crystal; symmetry; functional; result
Al1 Ba2 Ga1 Sn2 Zn4; Amm2, orthorhombic; PET-OMat-S (machine-learned potential); ΔE_f -0.37 eV/atom
Ba1 O18 Si8 Sr1; P312, trigonal; PBEsol; "⟨ε_∞⟩ 2.898; static refractive index n(0) averaged over directions 1.702; linear birefringence (e-ray index minus o-ray index) -0.020"